Pd2InGa (space group P63/mmc) by PET-OMAD-S (machine-learned potential) → enthalpy of formation -0.58 eV atom⁻¹
CsNpCuS3 (space group Cmcm) by MACE-MPA-0 (machine-learned potential) → enthalpy of formation -1.20 eV atom⁻¹